Formula; Space group; System; Method; Result; expt.
PdLiTe(110) surface; F-43m; -; r2SCAN+rVV10; electron work function 4.55 eV; -
Pt2Tl2O7; Fd-3m; -; r2SCAN+rVV10; enthalpy of formation -0.91 eV per atom; -
Au3LaO6; C2/m; -; r2SCAN+rVV10; energy above the convex hull of competing phases 13 meV per atom; -
GaRbO2; I-42d; -; an optimally tuned hybrid (PBE-based, with a spin-orbit correction); computed direct–fundamental bandgap difference (optimally tuned hybrid functional) 0.03 eV; -
WNb4Te2S2; C2/m; -; r2SCAN+rVV10; enthalpy of formation -0.62 eV per atom; -
ordered Be3Te2I1.5Br0.5; I-42d; -; HSE06; computed minimum direct band gap 3.45 eV; -
La2IrAg; Fm-3m; (211) surface; GGA-PBE; electron work function 2.97 eV; -
PtHfNa2Sb2(001) surface; P-4m2; -; r2SCAN+rVV10; electron work function 2.37 eV; -
TiCs2S3; Cmcm; -; HSE06; computed minimum direct band gap 2.23 eV; -
Cu4Ni4Th2P; Amm2; -; r²SCAN; enthalpy of formation -0.45 eV per atom; -
Th3C2N; P-3m1; -; r²SCAN; average volume per atom 18.8 A^3/atom; -
BiSCl; R-3m; -; r2SCAN+rVV10; "density ρ 5.86 g/cc; energy above the convex hull of competing phases 95 meV per atom; cohesion energy 3.05 eV per atom"; BiSCl (Pnma): density 6.04 g/cm³ (298 K, X-ray)
NaYS2; R-3m; -; r²SCAN; "density ρ 3.23 g/cc; energy above the convex hull of competing phases -163 meV per atom; cohesion energy 4.92 eV per atom"; -
RuNiP; P-62m; -; r²SCAN; enthalpy of formation -0.43 eV per atom; -
0.5 µm of AlGaIn2As3P, doped to 1e15 cm⁻³; -; -; VASP (mBJ); "BV 24.4 V; log10 of the tunneling current density at breakdown -11.2 A/cm²; electron ionization threshold energy 2.91 eV; electron drift velocity vd at breakdown 0.468 10⁷ cm/s"; -
CoSi2-contacted silicon with a type-B interface and 1/3 B occupancy of plane 0 at a doping level of 1.95×10²⁰/cm³; -; -; our DFT code (LDA); "interfacial work of separation 3.35 J/m²; depth of the Fermi level EF inside the slab's energy bands 0.00 eV; log₁₀ ρc,n -8.58 Ω cm²; log10 of the p-type specific contact resistivity -8.99 Ω cm²"; -